Computed values

Calculations on the (010) Y2PdGe surface (Amm2, orthorhombic) (t_film = 5.8 Å) with HSE12 yield a work function Φ of 3.7 eV.
Calculations on a (001)-oriented slab of MgRhZn (thickness t ≈ 14 Å (ordered-cell indices), Cd substitution at the outermost Mg sites) with GGA-PBEsol yield a work function Φ of 4.3 eV.
Calculations on the (11-20) CaNbB4 surface (P6/mmm, hexagonal) (t_film = 6.2 Å) with SOGGA yield a work function Φ of 3.6 eV.
With HSE06, we obtain for a (010) film of NiAgSe3 (about 12 Å thick (on the ordered crystal's own axes)) a work function Φ of 5.2 eV.
Calculations on the (110) PtAg5 surface (P4/mmm, tetragonal) (t_film = 6.0 Å) with r2SCAN+SOC yield a work function Φ of 4.5 eV.
Calculations on a (100)-oriented slab of ordered W0.75Mo0.25C (approximately 7 Å in thickness, {11-20}-oriented with respect to the parent hexagonal axes) with r²SCAN yield a work function Φ of 4.6 eV.
With MGGAC, we obtain for the (010) LaPdCuSn2 surface (P2_1/m, monoclinic) (t_film = 13.4 Å) a work function Φ of 4.2 eV.
Calculations on the (101) ordered Mg2In2.5Ga0.5 surface (P4/mmm, tetragonal) (t_film = 12.8 Å) with N12 (remark: doubtful: the cells may differ in a second way, such as a distortion that only some of them made, so their differences needn't come from the stated change) yield a work function Φ of 3.5 eV.
With MS0, we obtain for the (110) Pt4PdZn5 surface (P4/mmm, tetragonal) (t_film = 8.0 Å) a work function Φ of 4.7 eV.
Calculations on the (100) Ag9Cu surface (C2/m, monoclinic) (t_film = 9.9 Å) with GGA-PBEsol yield a work function Φ of 4.4 eV.
With GGA-PBEsol, we obtain for the (110) MgScZnIn surface (F-43m, cubic) (t_film = 7.2 Å) a work function Φ of 4.1 eV.
With GGA-PBEsol, we obtain for the (11-20) TiTaW surface (P3m1, trigonal) (t_film = 4.5 Å) a work function Φ of 4.6 eV.
Calculations on the (100) BaLaAu4 surface (I-4m2, tetragonal) (t_film = 8.4 Å) with r²SCAN yield a work function Φ of 3.1 eV.
With vdW-DF-cx, we obtain for a (010)-oriented slab of MnIr5 (thickness ~11 Å, Co replacing the outermost Ir atoms) a work function Φ of 4.0 eV.
With vdW-DF2, we obtain for the (001) surface of LaPdGe2 (Cmcm) (8.8 Å film) a work function Φ of 4.1 eV.
Calculations on the (110) Sc2Zr2Ag surface (I4/mmm, tetragonal) (t_film = 4.5 Å) with HSE06 yield a work function Φ of 3.4 eV.
Calculations on a (11-20) film of BaAgSi (about 11 Å thick (on the ordered crystal's own axes)) with vdW-DF3-opt1 yield a work function Φ of 3.4 eV.
Calculations on a (111)-oriented slab of Cu2P (thickness ~12 Å, Pd replacing the outermost Cu atoms) with HISS+SOC yield a work function Φ of 4.6 eV.
With BLYP, we obtain for the (100) surface of Zn2Ga2Al3 (C2/m) (5.7 Å film) a work function Φ of 3.7 eV.
With r2SCAN+SOC, we obtain for the (100) Ti2Pd2In surface (P4/mbm, tetragonal) (t_film = 7.4 Å) a work function Φ of 4.0 eV.
With r²SCAN, we obtain for the (100) MgPd5Zn2 surface (I4/mmm, tetragonal) (t_film = 10.2 Å) a work function Φ of 4.5 eV.
Calculations on the (100) Pd8SbTe2 surface (C2/m, monoclinic) (t_film = 14.2 Å) with optPBE-vdW yield a work function Φ of 4.7 eV.
Calculations on the (110) Ba3Au3Ag2 surface (Cmcm, orthorhombic) (t_film = 8.8 Å) with HSE06 yield a work function Φ of 2.4 eV.
With mBEEF, we obtain for the (010) NbCoP surface (Pnma, orthorhombic) (t_film = 3.6 Å) a work function Φ of 4.5 eV.
Calculations on the (100) SnTe3 surface (P4/nmm, tetragonal) (t_film = 11.0 Å) with GGA-PBEsol yield a work function Φ of 4.3 eV.
Calculations on the (110) LaYAgAl surface (P4mm, tetragonal) (t_film = 7.6 Å) with v2-sregTM yield a work function Φ of 3.2 eV.
With HSE06, we obtain for the (10-10) Hf3PdNi2Al3 surface (P-62m, hexagonal) (t_film = 6.0 Å) a work function Φ of 4.1 eV.
Calculations on a (100)-oriented slab of Pd4AgSn (thickness t ≈ 8 Å (ordered-cell indices), Au substitution at the outermost Pd sites) with HSE06 yield a work function Φ of 5.0 eV.
Calculations on the (100) surface of LaIrAuAl5 (Imm2) (10.3 Å film) with mTASK yield a work function Φ of 4.0 eV.
With r²SCAN, we obtain for the (010) surface of Hf3NbCN2 (Imm2) (11.3 Å film) a work function Φ of 3.1 eV.
With EV93, we obtain for the (001) PdNi2B surface (Cmcm, orthorhombic) (t_film = 6.6 Å) a work function Φ of 3.6 eV.
Calculations on a (111)-oriented slab of CoPt3 (thickness ~11 Å, Fe replacing the outermost Co atoms) with r²SCAN yield a work function Φ of 5.4 eV.